Simulation summary

MS1 gives monoclinic GaAlLi2Se4 (Pc) a hole mass (harmonic mean over directions) of 0.554 m_e.
r²SCAN gives triclinic Al2GaIn3AsSb5 (P1) a hole mass (harmonic mean over directions) of 0.102 m_e and an energy of mixing from Ga4Al2AsSb5 and In4Al2AsSb5 in the C2 structure of 1.403 meV/atom.
r²SCAN gives monoclinic Pb8Se3TeS4 (Pm) (remark: doubtful) a hole mass (harmonic mean over directions) of 0.158 m_e.
r²SCAN predicts that tetragonal Zn2CdMg2Se5 (I-4m2) has a hole mass (harmonic mean over directions) of 0.449 m_e.
mTASK predicts that orthorhombic Ga5As3Se3 (Pmm2) has a hole mass (harmonic mean over directions) of 0.933 m_e.
GGA-PBEsol gives orthorhombic Al4Au3AgO8 (Imm2) (remark: doubtful) a hole mass (harmonic mean over directions) of 0.434 m_e.
TASK predicts that a sheet of BSe (R3m) (1 layer) has a hole mass (harmonic mean over directions) of 3.417 m_e.
r2SCAN+rVV10 gives an ultrathin sheet of trigonal NiSn2F6 (P-3) (2L) (remark: doubtful) a hole mass (harmonic mean over directions) of 3.656 m_e.
r2SCAN+rVV10 gives an ultrathin sheet of monoclinic MoWS3Se (C2/m) (2L) a hole mass (harmonic mean over directions) of 1.289 m_e.
LDA gives a sheet of ZrTi2Sn2S10 (C2/m) (2 layers) a hole mass (harmonic mean over directions) of 0.301 m_e.
SCAN+rVV10 predicts that monoclinic Lu4S5O3 (Cm) has a hole mass (harmonic mean over directions) of 1.095 m_e.
v2-sregTM gives Ag2TlAsS4 (I222) a hole mass (harmonic mean over directions) of 0.471 m_e.
GGA-PBEsol gives monoclinic Al4Ga2InSc3N10 (C2) (remark: doubtful: it relaxed to a cell whose proportions differ from the given one's by over 8%) a hole mass (harmonic mean over directions) of 1.265 m_e and an energy of mixing from In2GaAl2N5 and Sc2GaAl2N5 in the I-4m2 structure of -3.911 meV/atom.
GGA-PBEsol gives monoclinic BiSr2SbO4BrCl (Pm) a hole mass (harmonic mean over directions) of 1.423 m_e and an energy of mixing from Sr2Sb2O4BrCl and Sr2Bi2O4BrCl in the Pm structure of -1.153 meV/atom.
BEEF-vdW predicts that a sheet of ZrBrCl (R3m) (1 layer) has a hole mass (harmonic mean over directions) of 0.476 m_e.
PBEsol+D3 predicts that tetragonal GaCd2CuTe4 (I-42m) has a hole mass (harmonic mean over directions) of 0.119 m_e.